Computed values

At the optB86b-vdW on r2SCAN geometries level, Mg impurity in Al2Pt (Fm-3m) (chemical-potential range limited by precipitation of the pure elements or by vacancies forming spontaneously, without other compounds as competing phases) (remark: the same calculation in r2SCAN missed its lab check) shows an equilibrium Ea for Al-vacancy-assisted diffusion from the ground-state site, Pt-rich of 1.83 eV and an equilibrium activation energy for diffusion by the Al vacancy mechanism, relative to its most stable site (Al-rich limit) of 3.16 eV.